Computed values

| Crystal | Space group | Functional | Energy of mixing ΔE_mix (reference states: GaSb and AlSb, both in space group F-43m) [meV atom⁻¹] |
|---|---|---|---|
| ordered Al0.5Ga0.5Sb | P-4m2, No. 115 | PET-OMat-S (machine-learned potential) | 1.973 |